Calculated properties

## (2 1 1)-oriented KCuNiF₆ surface (F4̄3m)
r2SCAN+U results
remark: may be polar
surface energy: 0.86 J/m²

## (101̄7)-oriented CaScO₂ surface (R3̄m)
r²SCAN results
surface energy: 0.84 J/m²

## Fe2Al9 (P21/c), (10-2) surface
r²SCAN results
surface energy: 1.44 J/m²

## (1 0 1̄)-oriented RuGe₂ surface (C2/m)
r²SCAN results
surface energy: 1.11 J/m²